Calculated properties

low quartz (silica), C at the Si position paired with H in an interstitial position, charge 0, spin 1/2, about C1 symmetry, nucleus: Si with 4 O at 1.60 to 1.65 Å, 2.67 Å from the atom with the most spin
functional: HSE06 hybrid DFT
remark: this charge is never the stable one
Voronoi spin population of the atom: 0.004 electrons
s-orbital spin population in the atom's PAW sphere: 0.002 electrons
spin-up minus spin-down p occupation in the atom's PAW sphere: 0.002 electrons
integrated d spin density inside the atomic PAW sphere: 0.001 electrons

am-InGaZnO₄, O atom (neighbours Ga at 1.93 Å (which has 5 O), Zn at 1.94 Å (4 O), Zn at 2.13 Å (5 O), In at 2.16 Å (6 O)), defect-free, quenched sample 6, 1 eV broadening, energy scale calibrated to ZnO's measured peak
functional: r2SCAN with half a core hole
remark: such values missed their lab check; a learned potential made the glass
oxygen K-edge XAS onset (0.25 Mb cross-section threshold): 532.03 eV
O K-edge XAS centroid (528–548 eV): 539.15 eV
location of the 1st of 4 maxima in the O K-edge absorption cross-section: 534.8 eV
photon energy of O K-edge absorption peak 2 of 4: 536.7 eV
O K-edge photoabsorption peak location (no. 3 of 4): 540.7 eV
O K-edge XAS peak position (4th of 4 peaks): 543.7 eV